crystal  case  method  remark  closest bonding distance of adsorbate Mo to surface Nb [Å]
MoO2Cl2 on clean Nb(110)  coverage 0.81 per nm², intact  rev-vdW-DF2  partly dissociated, with a bond stretched by over 18%  2.48